{"formula": "BaPdZn2Ga", "sg": "Imm2", "xc": "r²SCAN", "bare conduction-electron plasma energy Ep [eV]": 4.86, "unscreened plasma energy (minimum over polarisation directions) [eV]": 4.13, "lowest volume plasmon energy Ep [eV]": 10.64, "−ε1/ε2 at 633 nm": 0.75, "solar-weighted absorptance of an optically thick sample [%]": 35, "T_lum (film thickness 10 nm) [%]": 35}
{"formula": "CaMg4Ag2", "sg": "P42/mnm", "xc": "r²SCAN", "bare conduction-electron plasma energy Ep [eV]": 5.49, "unscreened plasma energy (minimum over polarisation directions) [eV]": 5.23, "lowest volume plasmon energy Ep [eV]": 9.41, "−ε1/ε2 at 633 nm": 1.3, "solar-weighted absorptance of an optically thick sample [%]": 21, "T_lum (film thickness 10 nm) [%]": 29}